First-principles data

1. an extra Cl atom in amorphous Ta4N, mean over cells, most stable site half filled in equilibrium with ideal Cl2 gas: r²SCAN (remark: not checked against measurements; a most stable site has a host atom moved to another place, and a lower one may have been missed; a learned potential made the glass) log₁₀[p$_{gas}$(25 °C)/bar] -7.8, log₁₀[p$_{gas}$(100 °C)/bar] -4.4, log₁₀[p$_{gas}$(400 °C)/bar] 1.5
2. additional O atom in a-VN, begun with parallel moments, mean over cells, most stable site half filled in equilibrium with ideal triplet O2 gas: PBEsol (remark: not checked against measurements; a most stable site has a host atom moved to another place, and a lower one may have been missed; the glass itself settled at a site, which makes this unsure; the magnetic state may change with the impurity at a site; a learned potential made the glass) log₁₀[p$_{gas}$(25 °C)/bar] -102.6, log₁₀[p$_{gas}$(100 °C)/bar] -80.1, log₁₀[p$_{gas}$(400 °C)/bar] -40.2
3. an extra N atom in amorphous TiSi, mean over cells, most stable site half filled in equilibrium with ideal N2 gas: PBEsol on rescaled r2SCAN geometries (remark: not checked against measurements; a learned potential made the glass) log₁₀[p$_{gas}$(25 °C)/bar] -72.8, log₁₀[p$_{gas}$(100 °C)/bar] -56.3, log₁₀[p$_{gas}$(400 °C)/bar] -27.3
4. additional N atom in a-Ir$_{45}$Ta$_{55}$, mean over cells, most stable site half filled in equilibrium with ideal N2 gas: PBEsol on rescaled r2SCAN geometries (remark: not checked against measurements; a learned potential made the glass) log₁₀[p$_{gas}$(25 °C)/bar] -85.8, log₁₀[p$_{gas}$(100 °C)/bar] -66.7, log₁₀[p$_{gas}$(400 °C)/bar] -33.0
5. additional Cl atom in a-W$_2$C, mean over cells, most stable site half filled in equilibrium with ideal Cl2 gas: RPBE on rescaled r2SCAN geometries (remark: not checked against measurements; a most stable site has a host atom moved to another place, and a lower one may have been missed; a site's energy may be too low, if the glass itself settled; a learned potential made the glass) log₁₀[p$_{gas}$(25 °C)/bar] 77.9, log₁₀[p$_{gas}$(100 °C)/bar] 64.2, log₁₀[p$_{gas}$(400 °C)/bar] 39.8
6. an extra H atom in amorphous W36Si14N50, mean over cells, most stable site half filled in equilibrium with ideal H2 gas: PBEsol on rescaled r2SCAN geometries (remark: not checked against measurements; a site's energy may be too low, if the glass itself settled; a learned potential made the glass) log₁₀[p$_{gas}$(25 °C)/bar] -12.4, log₁₀[p$_{gas}$(100 °C)/bar] -8.5, log₁₀[p$_{gas}$(400 °C)/bar] -1.6
7. additional O atom in a-TaB$_2$, mean over cells, most stable site half filled in equilibrium with ideal triplet O2 gas: RPBE on rescaled r2SCAN geometries (remark: not checked against measurements; a most stable site has a host atom moved to another place, and a lower one may have been missed; a learned potential made the glass) log₁₀[p$_{gas}$(25 °C)/bar] -52.8, log₁₀[p$_{gas}$(100 °C)/bar] -40.2, log₁₀[p$_{gas}$(400 °C)/bar] -17.9